At the HSE06-D3(BJ) level, the band of the bend of OH bonded to Hf and Si (one mode per cell) at the reacting site after the step O-HfCl3* + H2 → O-HfHCl2* + HCl (earlier: HfCl4 binds at O-H and loses Cl as HCl) on α-cristobalite SiO2(101) surface with 4.9 single silanol groups per nm² (1.6 nm² supercell) (remark: such values missed their lab check in r2SCAN+rVV10; the product may have lower forms) shows a harmonic wavenumber of 1098 cm-1.